At the HSE06+rVV10 on r²SCAN+rVV10 geometries level, one Au atom on a substrate-free 1T-ZrS2 single layer with an isolated S vacancy in the upper atomic plane of S (remark: the same calculation in r2SCAN+rVV10 missed its lab check) shows an energy relative to an adatom on the pristine sheet (at the transition state for passing through) of 0.09 eV.